DFT results

Within DFT-LDA, a (010)-oriented ScInN$_{2}$ surface (Pmmn, orthorhombic) (d$_{slab}$ = 9.0 Å) is found to have an electron affinity of 2.90 eV.